Calculated properties

PBE0-D3(BJ)/SMD//B3LYP-D4 predicts that the wet-etch step in which aqueous OH⁻ breaks the Ge-O bond of the GeO₂ cluster model Ge(OH)₃-OGe(OH)₃ (3 further explicit waters, etchant at 1 mol/L, associative path) (remark: this method missed its lab check) has an activation free energy at 25 °C (largest rise from the reactants or any earlier minimum) of 36.3 kJ mol⁻¹ and a log10 of the per-bond transition state theory rate in s⁻¹ at 25 °C in 1 M etchant of 6.4.
LC-ωPBE-D3(BJ)/SMD//B3LYP-D4 predicts that the aqueous cleavage of the Si-O bond of Si(OH)2-O in the ring Si(OH)2O(Si(OH)2O)2 (a cluster model of strained SiO2) by water (3 further explicit waters, in pure water, an alternative to the lowest path found, associative path) (remark: this method missed its lab check) has an activation free energy at 25 °C (largest rise from the reactants or any earlier minimum) of 104.3 kJ mol⁻¹.
ωB97M-V/C-PCM//B3LYP-D4 gives the wet-etch step in which aqueous NH₂O⁻ breaks the Si-O bond of the SiO₂ cluster model Si(OSiH₃)₂F-OSiH₃ (3 further explicit waters, etchant at 1 mol/L, associative path) (remark: this method missed its lab check) an activation free energy at 25 °C (largest rise from the reactants or any earlier minimum) of 66.4 kJ mol⁻¹ and a log10 of the per-bond transition state theory rate in s⁻¹ at 25 °C in 1 M etchant of 1.2.
DLPNO-CCSD(T)/CBS//B3LYP-D4 plus ωB97M-V/SMD solvation gives Si nitride Si-N bond cleavage by OH⁻ (Si(NH₂)(OH)₂-NHSiH₃ cluster, aqueous phase) (3 further explicit waters, etchant at 1 mol/L, associative path) (remark: this method missed its lab check; probably overstates the barrier, as another protonated group would leave first; ωB97M-V's Si-N barriers are far below those from measured etch rates) an activation free energy at 25 °C (largest rise from the reactants or any earlier minimum) of 49.3 kJ mol⁻¹ and a log10 of the per-bond transition state theory rate in s⁻¹ at 25 °C in 1 M etchant of 4.2.
ωB97M-V/SMD//B3LYP-D4 gives the aqueous cleavage of the Ti-N bond of Ti(OH)3-NHTi(OH)3 (a cluster model of the oxidised surface of a nitride of Ti) by HO2⁻ (keeping its O-O bond) (3 further explicit waters, etchant at 1 mol/L, a path on which the metal first binds the new group) (remark: this method missed its lab check; a lower path may exist; the metal has fewer neighbors than in many solids, so may react far more easily than its film; the metal may hold too few waters; ωB97M-V's barriers on metals are below measured ones; forms with a further bridge, which can be much lower, were left out) a free energy of activation ΔG_act (25 °C, max. rise from reactants or any prior minimum, even off-path) of 38.7 kJ mol⁻¹ and a log10 of the per-bond transition state theory rate in s⁻¹ at 25 °C in 1 M etchant of 6.0.
LC-ωPBE-D3(BJ)/SMD//B3LYP-D4 gives the aqueous cleavage of the Si-H bond of Si(SiH3)(CH3)(OH)-H (a cluster model of silicon with carbon) by HF2⁻ (3 further explicit waters, etchant at 1 mol/L, associative path) (remark: this method missed its lab check) an activation free energy at 25 °C (largest rise from the reactants or any earlier minimum) of 69.3 kJ mol⁻¹ and a log10 of the per-bond transition state theory rate in s⁻¹ at 25 °C in 1 M etchant of 0.7.
LC-ωPBE-D3(BJ)/SMD//B3LYP-D4 gives the aqueous oxidation of the Si-H bond of SiH2F-H by HO2⁻ (3 further explicit waters, etchant at 1 mol/L, multistep oxidation) (remark: this method missed its lab check) an activation free energy at 25 °C (largest rise from the reactants or any earlier minimum) of 93.0 kJ mol⁻¹ and a log10 of the per-bond transition state theory rate in s⁻¹ at 25 °C in 1 M etchant of -3.5.
LC-ωPBE-D3(BJ)/SMD//B3LYP-D4 gives the combined attack of HF and H₃O⁺ on an In(OH)F(H₂O)-OIn(OH)₂(H₂O) cluster representing In₂O₃ with In–O bond rupture in aqueous medium (3 further explicit waters, etchant at 1 mol/L, its parts already together, an alternative to the lowest path found, a path on which the metal first binds the new group) (remark: this method missed its lab check; the metal has fewer neighbors than in many solids, so may react far more easily than its film; the metal may hold too few waters; ωB97M-V's barriers on metals are below measured ones; forms with a further bridge, which can be much lower, were left out) an activation free energy at 25 °C (largest rise from the reactants or any earlier minimum) of 42.5 kJ mol⁻¹.
PBE0-D3(BJ)/SMD//B3LYP-D4 gives H₃O⁺-assisted Si–O bond cleavage by HF in the low-k organosilicate cluster model Si(CH₃)₂F-OSiH₃ in aqueous solution (3 further explicit waters, etchant at 1 mol/L, its parts already together, direct path with no adduct) (remark: this method missed its lab check; a lower path may exist) an activation free energy at 25 °C (largest rise from the reactants or any earlier minimum) of 92.4 kJ mol⁻¹ and a lg(k/s⁻¹) per bond from Eyring theory at 25 °C and c(preassociated etchant) = 1 mol/L of -3.4.
LC-ωPBE-D3(BJ)/SMD//B3LYP-D4 predicts that HF-induced Si–C bond scission in Si(OSiH₃)₂(OH)–CH₃ (low-k OSG cluster model) in water (3 further explicit waters, etchant at 1 mol/L, an alternative to the lowest path found, associative path) (remark: this method missed its lab check) has an activation free energy at 25 °C (largest rise from the reactants or any earlier minimum) of 176.0 kJ mol⁻¹.
r2SCAN-D4/SMD//B3LYP-D4 predicts that the wet-etch step in which aqueous H₂PO₄⁻ breaks the Ti-O bond of the TiO₂ cluster model Ti(OH)₃-OTi(OH)₃ (3 further explicit waters, etchant at 1 mol/L, a path on which the metal first binds the new group) (remark: this method missed its lab check; the metal has fewer neighbors than in many solids, so may react far more easily than its film; the metal may hold too few waters; ωB97M-V's barriers on metals are below measured ones; forms with a further bridge, which can be much lower, were left out) has an activation free energy at 25 °C (largest rise from the reactants or any earlier minimum) of 51.9 kJ mol⁻¹ and a log10 of the per-bond transition state theory rate in s⁻¹ at 25 °C in 1 M etchant of 3.7.
ωB97M-V/C-PCM//B3LYP-D4 gives the cleavage of the Si–N bond of the silicon nitride cluster model Si(NHSiH₃)(OH)₂-NHSiH₃ by HF in aqueous solution (3 further explicit waters, etchant at 1 mol/L, associative path) (remark: this method missed its lab check; another path, with a much lower barrier, may be taken instead; ωB97M-V's Si-N barriers are far below those from measured etch rates) an activation free energy at 25 °C (largest rise from the reactants or any earlier minimum) of 57.2 kJ mol⁻¹ and a log10 of the per-bond transition state theory rate in s⁻¹ at 25 °C in 1 M etchant of 2.8.
PBE0-D3(BJ)/SMD//B3LYP-D4 gives Si nitride Si-N bond cleavage by HF₂⁻ (Si(NHSiH₃)(NH₂)₂-NHSiH₃ cluster, aqueous phase) (3 further explicit waters, etchant at 1 mol/L, associative path) (remark: this method missed its lab check; probably overstates the barrier, as another protonated group would leave first; ωB97M-V's Si-N barriers are far below those from measured etch rates) an activation free energy at 25 °C (largest rise from the reactants or any earlier minimum) of 57.1 kJ mol⁻¹ and a log10 of the per-bond transition state theory rate in s⁻¹ at 25 °C in 1 M etchant of 2.8.
r2SCAN-D4/SMD//B3LYP-D4 predicts that the aqueous cleavage of the Si-N bond of Si(NH2)2F-NHSiH3 (a cluster model of silicon nitride) by water (helped by acetic acid) (3 further explicit waters, etchant at 1 mol/L, associative path) (remark: this method missed its lab check; probably overstates the barrier, as another protonated group would leave first; ωB97M-V's Si-N barriers are far below those from measured etch rates) has a free energy of activation ΔG_act (25 °C, max. rise from reactants or any prior minimum, even off-path) of 37.9 kJ mol⁻¹ and a log10 of the per-bond transition state theory rate in s⁻¹ at 25 °C in 1 M etchant of 6.2.
ωB97M-V/C-PCM//B3LYP-D4 gives the aqueous cleavage of the Ti-N bond of Ti(OH)3-NHTi(OH)3 (a cluster model of the oxidised surface of a nitride of Ti) by acetic acid (3 further explicit waters, etchant at 1 mol/L, a path on which the metal first binds the new group) (remark: this method missed its lab check; a lower path may exist; the metal has fewer neighbors than in many solids, so may react far more easily than its film; the metal may hold too few waters; ωB97M-V's barriers on metals are below measured ones; forms with a further bridge, which can be much lower, were left out) an activation free energy at 25 °C (largest rise from the reactants or any earlier minimum) of 16.7 kJ mol⁻¹ and a log10 of the per-bond transition state theory rate in s⁻¹ at 25 °C in 1 M etchant of 9.9.
PBE0-D3(BJ)/SMD//B3LYP-D4 gives Ta–O bond cleavage in TaO(OH)₂-OTaO(OH)₂ (a cluster model of Ta₂O₅) by NH₃ in aqueous solution (3 further explicit waters, etchant at 1 mol/L, a path on which the metal first binds the new group) (remark: this method missed its lab check; the metal has fewer neighbors than in many solids, so may react far more easily than its film; the metal may hold too few waters; ωB97M-V's barriers on metals are below measured ones; forms with a further bridge, which can be much lower, were left out) an activation free energy at 25 °C (largest rise from the reactants or any earlier minimum) of 62.6 kJ mol⁻¹ and a log10 of the per-bond transition state theory rate in s⁻¹ at 25 °C in 1 M etchant of 1.8.
r2SCAN-D4/SMD//B3LYP-D4 gives the cleavage of the Si–N bond of the silicon nitride cluster model Si(OH)₃-NH₂ by H₃PO₄ in aqueous solution (2 further explicit waters, etchant at 1 mol/L, associative path) (remark: this method missed its lab check; ωB97M-V's Si-N barriers are far below those from measured etch rates) an activation free energy at 25 °C (largest rise from the reactants or any earlier minimum) of 27.1 kJ mol⁻¹ and a log10 of the per-bond transition state theory rate in s⁻¹ at 25 °C in 1 M etchant of 8.0.
PBE0-D3(BJ)/SMD//B3LYP-D4 predicts that the wet-etch step in which aqueous HF₂⁻ breaks the Ge-Si bond of the SiGe cluster model Ge(SiH₃)(OH)₂-SiH₃ (3 further explicit waters, etchant at 1 mol/L, an alternative to the lowest path found, direct path with no adduct) (remark: this method missed its lab check; ωB97M-V's barriers for Ge and SiGe are far above those from measured etch rates) has an activation free energy at 25 °C (largest rise from the reactants or any earlier minimum) of 135.3 kJ mol⁻¹.
ωB97M-V/C-PCM//B3LYP-D4 predicts that the aqueous cleavage of the Si-Si bond of SiH(OH)-SiH2 in the ring SiH(OH)(SiH2)4 (a cluster model of amorphous silicon) by water (3 further explicit waters, in pure water, direct path with no adduct) (remark: this method missed its lab check) has an activation free energy at 25 °C (largest rise from the reactants or any earlier minimum) of 94.9 kJ mol⁻¹ and a log10 of the Eyring rate constant per bond (s⁻¹) in pure water at 25 °C of -3.8.
PBE0-D3(BJ)/SMD//B3LYP-D4 gives the oxidation of the Ge–Si bond in the SiGe cluster model GeHF₂-SiH₃ by H₂O₂ in aqueous solution (3 further explicit waters, etchant at 1 mol/L, multistep oxidation) (remark: this method missed its lab check; ωB97M-V's barriers for Ge and SiGe are far above those from measured etch rates) an activation free energy at 25 °C (largest rise from the reactants or any earlier minimum) of 80.2 kJ mol⁻¹ and a log10 of the per-bond transition state theory rate in s⁻¹ at 25 °C in 1 M etchant of -1.3.
ωB97M-V/C-PCM//B3LYP-D4 predicts that the aqueous Si(NH₂)₂(OH)-OSiH₃ + HF reaction (Si–O cleavage, silicon oxynitride cluster model) (3 further explicit waters, etchant at 1 mol/L, associative path) (remark: this method missed its lab check; probably overstates the barrier, as another protonated group would leave first) has an activation free energy at 25 °C (largest rise from the reactants or any earlier minimum) of 71.2 kJ mol⁻¹ and a log10 of the per-bond transition state theory rate in s⁻¹ at 25 °C in 1 M etchant of 0.3.
LC-ωPBE-D3(BJ)/SMD//B3LYP-D4 predicts that the aqueous cleavage of the Si-N bond of Si(NHSiH3)2(NH2)-NH2 (a cluster model of silicon nitride) by HF2⁻ (3 further explicit waters, etchant at 1 mol/L, an alternative to the lowest path found, associative path) (remark: this method missed its lab check; ωB97M-V's Si-N barriers are far below those from measured etch rates) has an activation free energy at 25 °C (largest rise from the reactants or any earlier minimum) of 37.1 kJ mol⁻¹.
PBE0-D3(BJ)/SMD//B3LYP-D4 predicts that the aqueous cleavage of the Sn-O bond of Sn(OH)3-OGa(OH)2(H2O) (a cluster model of an oxide of In, Ga, Zn or Sn, such as IGZO or ITO) by OH⁻ (3 further explicit waters, etchant at 1 mol/L, hydrolysis) (remark: this method missed its lab check; the metal has fewer neighbors than in many solids, so may react far more easily than its film; the metal may hold too few waters; ωB97M-V's barriers on metals are below measured ones; forms with a further bridge, which can be much lower, were left out) has an activation free energy at 25 °C (largest rise from the reactants or any earlier minimum) of 42.5 kJ mol⁻¹ and a log10 of the per-bond transition state theory rate in s⁻¹ at 25 °C in 1 M etchant of 5.3.
LC-ωPBE-D3(BJ)/SMD//B3LYP-D4 predicts that hydrolysis of the Si–N bond in the silicon nitride cluster model Si(NH₂)F₂-NHSiH₃ by water in aqueous solution (3 further explicit waters, in pure water, an alternative to the lowest path found, associative path) (remark: this method missed its lab check; the vibrations don't confirm a saddle; ωB97M-V's Si-N barriers are far below those from measured etch rates) has an activation free energy at 25 °C (largest rise from the reactants or any earlier minimum) of 68.5 kJ mol⁻¹.
ωB97M-V/SMD//B3LYP-D4 predicts that the aqueous-phase hydrolysis of the B-N linkage by water in the B(OH)₂-NHSiH₃ cluster representing SiBN (3 further explicit waters, in pure water, an alternative to the lowest path found, associative path) (remark: this method missed its lab check) has an activation free energy at 25 °C (largest rise from the reactants or any earlier minimum) of 87.6 kJ mol⁻¹.
ωB97M-V/SMD//B3LYP-D4 predicts that hydrolytic Si–N scission mediated by aqueous H₃PO₄ in a SiF₃-N(SiH₃)₂ cluster representing silicon nitride (3 further explicit waters, etchant at 1 mol/L, associative path) (remark: this method missed its lab check; a lower path may exist; ωB97M-V's Si-N barriers are far below those from measured etch rates) has an activation free energy at 25 °C (largest rise from the reactants or any earlier minimum) of 40.0 kJ mol⁻¹, a log10 of the per-bond transition state theory rate in s⁻¹ at 25 °C in 1 M etchant of 5.8 and a log_10 of the per-bond second-order Eyring rate constant (M⁻¹ s⁻¹) at 25 °C in the dilute limit of 5.8.
r2SCAN-D4/SMD//B3LYP-D4 gives the aqueous cleavage of the Si-N bond of Si(OSi(OH)3)(OH)2-NHSiH3 (a cluster model of nitride with silica on it) by HF (3 further explicit waters, etchant at 1 mol/L, associative path) (remark: this method missed its lab check; ωB97M-V's Si-N barriers are far below those from measured etch rates) an activation free energy at 25 °C (largest rise from the reactants or any earlier minimum) of 29.0 kJ mol⁻¹ and a log10 of the per-bond transition state theory rate in s⁻¹ at 25 °C in 1 M etchant of 7.7.
ωB97M-V/SMD//B3LYP-D4 predicts that Si-H bond breaking in SiH₃-H (etch species: OH⁻, solvent: water) (3 further explicit waters, etchant at 1 mol/L, associative path) (remark: this method missed its lab check) has an activation free energy at 25 °C (largest rise from the reactants or any earlier minimum) of 65.7 kJ mol⁻¹, a log10 of the per-bond transition state theory rate in s⁻¹ at 25 °C in 1 M etchant of 1.3 and a log_10 of the per-bond second-order Eyring rate constant (M⁻¹ s⁻¹) at 25 °C in the dilute limit of 1.3.
LC-ωPBE-D3(BJ)/SMD//B3LYP-D4 predicts that the wet-etch step in which aqueous OH⁻ cleaves the Ge-H bond of the Ge cluster model Ge(GeH₃)₃-H (3 further explicit waters, etchant at 1 mol/L, direct path with no adduct) (remark: this method missed its lab check; rough, as its top isn't a saddle; ωB97M-V's barriers for Ge and SiGe are far above those from measured etch rates) has an activation free energy at 25 °C (largest rise from the reactants or any earlier minimum) of 136.2 kJ mol⁻¹ and a log10 of the per-bond transition state theory rate in s⁻¹ at 25 °C in 1 M etchant of -11.1.
LC-ωPBE-D3(BJ)/SMD//B3LYP-D4 predicts that the aqueous oxidation of the Si-Si bond of SiHF2-SiH3 (a cluster model of silicon) by H2O2 (3 further explicit waters, etchant at 1 mol/L, multistep oxidation) (remark: this method missed its lab check) has an activation free energy at 25 °C (largest rise from the reactants or any earlier minimum) of 76.2 kJ mol⁻¹ and a log10 of the per-bond transition state theory rate in s⁻¹ at 25 °C in 1 M etchant of -0.6.
ωB97M-V/C-PCM//B3LYP-D4 gives the aqueous cleavage of the Si-Si bond of SiH2(OH)-Si(GeH3)3 (a cluster model of SiGe) by OH⁻ (3 further explicit waters, etchant at 1 mol/L, associative path) (remark: this method missed its lab check) an activation free energy at 25 °C (largest rise from the reactants or any earlier minimum) of 46.6 kJ mol⁻¹ and a log10 of the per-bond transition state theory rate in s⁻¹ at 25 °C in 1 M etchant of 4.6.
PBE0-D3(BJ)/SMD//B3LYP-D4 gives the aqueous cleavage of the B-O bond of [B(OH)3-OSiH3]⁻ (a cluster model of borosilicate glass) by H3PO4 (3 further explicit waters, etchant at 1 mol/L, dissociative path) (remark: this method missed its lab check) an activation free energy at 25 °C (largest rise from the reactants or any earlier minimum) of 43.2 kJ mol⁻¹ and a log10 of the per-bond transition state theory rate in s⁻¹ at 25 °C in 1 M etchant of 5.2.